First-principles data

beta-Si<sub>3</sub>N<sub>4</sub>, P<sub>Si</sub>–O<sub>N</sub> center, charge +1, spin 1/2, on the N site with 3 Si at a mean 1.73 Å, about Cs symmetry, nucleus: N with 1 P at 1.66 Å and 2 Si at 1.78 to 1.79 Å, 1.66 Å from the atom with the most spin, mean of 2 alike by r2SCAN on HSE06 geometries (remark: this charge is never the stable one; in a test radical the isotropic part was over 25% off the all-electron value) => ¹⁴N Fermi contact hyperfine constant 20.0 MHz, ¹⁴N dipolar HFCC A<sub>dip</sub> (A∥ = A<sub>iso</sub> + 2A_dip) 5.63 MHz
GaN, Ti<sub>i</sub> defect, charge +3, spin 1/2, about Cs symmetry, nucleus: N with 1 Ti at 1.83 Å and 3 Ga at 1.98 to 2.05 Å, 1.83 Å from the atom with the most spin by HSE06 => ¹⁴N Fermi contact hyperfine constant -4.45 MHz, ¹⁴N dipolar HFCC A<sub>dip</sub> (A∥ = A<sub>iso</sub> + 2A_dip) 0.80 MHz, ¹⁴N nuclear quadrupole coupling constant -1.89 MHz, asymmetry of the EFG tensor 0.56, ∫(ρ↑ − ρ↓) dV over the atom's Voronoi cell -0.029 electrons, s-orbital spin population in the atom's PAW sphere -0.002 electrons